Simulation summary

Compound	Theory	Remark	Zero-point energy difference (products minus reactants) [kJ mol⁻¹]
gas-phase oxidative addition of CH$_3$CH$_2$I to Rh(CH$_2$CHCH$_2$)(CO)$_2$ to form Rh(CH$_2$CHCH$_2$)(C$_2$H$_5$)I(CO)$_2$	ωB97X-D3(BJ)	the path may end in a higher isomer of the product	8.2